According to PBEsol ΔSCF on r2SCAN+rVV10 geometries, a C atom (in C5H14OSbSeSi; bonded to 3 H and Si; one of 3 alike) of the adsorbed product of the step O-Sb(OEt)2* + Se(SiMe3)2 → O-Sb(OEt)(Se(SiMe3))* + SiMe3(OEt) (earlier: Sb(OEt)3 binds at O-H and loses OEt as EtOH) on α-cristobalite SiO2(101) with 4.9 single silanols per nm² (coverage 0.61 per nm²) (remark: its lab check passed, but had no case like this; the product may have lower forms; less sure, as electrons probably drifted into a level that the hole pulls down) has a C 1s core ionization energy (relative to the vacuum level of the surface with no adsorbate, calibrated using one experimental peak) of 289.84 eV.